{"compound": "vapor-phase conversion of IrCl₃ into Ir(SiH₃)₂Cl₃ via Si₂H₆ oxidative addition", "method": "ωB97X-D3(BJ)", "Hirshfeld charge on the Ir in the first reactant [e]": 0.28, "Si-Si distance (reacting bond in the second reactant) [Å]": 2.33, "Si-Si Mayer bond order (reacting bond in the second reactant)": 0.95, "Hirshfeld charge on the Si at the reaction site in the second reactant [e]": 0.2}
{"compound": "gas-phase oxidative addition Ir(EtCp)(CO) + Si2H6 → Ir(EtCp)(SiH3)2(CO)", "method": "ωB97X-D3(BJ)", "Hirshfeld charge on the Ir in the first reactant [e]": 0.02, "Si-Si distance (reacting bond in the second reactant) [Å]": 2.33, "Si-Si Mayer bond order (reacting bond in the second reactant)": 0.95, "Hirshfeld charge on the Si at the reaction site in the second reactant [e]": 0.2}
{"compound": "the gas-phase oxidative addition IrH(CO)3 + CH3CH2I → IrH(C2H5)I(CO)3", "method": "ωB97X-D3(BJ)", "Hirshfeld charge on the Ir in the first reactant [e]": -0.10, "C-I distance (reacting bond in the second reactant) [Å]": 2.13, "C-I Mayer bond order (reacting bond in the second reactant)": 1.03, "Hirshfeld charge on the C at the reaction site in the second reactant [e]": -0.08}
{"compound": "vapor-phase oxidative addition Ir(Me-amd)(CO)₂ + SiH₂Cl₂ ⟶ Ir(Me-amd)(SiH₂Cl)Cl(CO)₂", "system": "Me-amd: N,N'-dimethylacetamidinate", "method": "ωB97X-D3(BJ)", "Hirshfeld charge on the Ir in the first reactant [e]": 0.06, "Si-Cl distance (reacting bond in the second reactant) [Å]": 2.04, "Si-Cl Mayer bond order (reacting bond in the second reactant)": 1.18, "Hirshfeld charge on the Si in the second reactant [e]": 0.35}